{"formula": "3R-tungsten(IV) sulfide", "sg": "R3m", "case": "2D form, 5L", "xc": "PBE+D3(BJ)", "remark": "doubtful", "electron affinity [eV]": 4.21}
{"formula": "Hf3ZrS8", "sg": "P-3m1", "case": "sheet, 2 layers", "xc": "revPBE", "ionisation energy [eV]": 6.28}
{"formula": "δ-titanium(III) nitride", "case": "O replacing N, O doping level: 6.25%", "xc": "GGA-PBE", "DOS near EF (about ±0.4 eV) [states/eV per atom]": 0.415}
{"formula": "InGaAl4N6", "sg": "Cm", "xc": "r²SCAN", "calculated band gap [eV]": 2.80}